{"compound": "Fm-3m Ag(110)/Pnma YScO3(001) stack", "method": "r²SCAN+rVV10", "minimum distance across the interface d_min [Å]": 2.22, "interface dipole potential [eV]": 0.0754}
{"compound": "Fm-3m Cu(110) on C2/m MgV2O6(10-1), fit 4", "method": "r²SCAN+rVV10", "minimum distance across the interface d_min [Å]": 1.90, "interface dipole potential [eV]": -0.594}
{"compound": "R-3m Ca2PI(10-14)/Fd-3m Si(100) stack", "method": "r²SCAN+rVV10", "minimum distance across the interface d_min [Å]": 2.29, "interface dipole potential [eV]": -1.50}
{"compound": "P4/mmm NbIr(101)/Pnma Sr2Sn(100) stack", "method": "r²SCAN+rVV10", "minimum distance across the interface d_min [Å]": 3.06, "interface dipole potential [eV]": 1.98}
{"compound": "Fm-3m VN(100) on Pn-3m SiC2N4(100)", "method": "r²SCAN+rVV10", "minimum distance across the interface d_min [Å]": 1.72, "interface dipole potential [eV]": -3.07}
{"compound": "Fm-3m InTe(111)/P6_3/mmc BaAgP(11-20) stack, coincidence cell 3", "method": "r²SCAN+rVV10", "minimum distance across the interface d_min [Å]": 2.59, "interface dipole potential [eV]": 0.946}
{"compound": "C2/m BiS2(10-1)/F-43m InP(100) stack", "method": "r²SCAN+rVV10", "minimum distance across the interface d_min [Å]": 2.03}
{"compound": "R-3m Bi(0001)/C2/m Zn2V2O7(110) stack", "method": "r²SCAN+rVV10", "minimum distance across the interface d_min [Å]": 3.01, "interface dipole potential [eV]": -1.12}